Computed values

Calculations on Rh on Ba's site in rhombohedral BaTiO3 (R3m) with DD-RSH-CAM yield a shortest Rh–O bond length, q = +3 of 1.87 Å, a rhodium displacement from the lattice site in the +3 charge state of 1.03 Å, a shortest Rh–O bond length, q = +2 of 1.87 Å, a rhodium displacement from the lattice site in the +2 charge state of 1.02 Å, a shortest Rh–O bond length, q = +1 of 1.89 Å and a rhodium displacement from the lattice site in the +1 charge state of 1.00 Å.
With DD-RSH-CAM, we obtain for Rh_Ge in alpha-quartz germania a shortest Rh–O bond length, q = 0 of 1.83 Å, a rhodium displacement from the lattice site in the 0 charge state of 0.35 Å, a shortest Rh–O bond length, q = -1 of 1.92 Å, a rhodium displacement from the lattice site in the -1 charge state of 0.05 Å, a shortest Rh–O bond length, q = -2 of 1.99 Å and a rhodium displacement from the lattice site in the -2 charge state of 0.34 Å.
Calculations on Rh on Zn's site in MgZnO2 (Pmc21) (an ordered alloy) with DD-RSH-CAM yield a shortest Rh–O bond length, q = +3 of 1.79 Å, a rhodium displacement from the lattice site in the +3 charge state of 0.31 Å, a shortest Rh–O bond length, q = +2 of 1.88 Å, a rhodium displacement from the lattice site in the +2 charge state of 0.31 Å, a shortest Rh–O bond length, q = +1 of 2.03 Å and a rhodium displacement from the lattice site in the +1 charge state of 0.28 Å.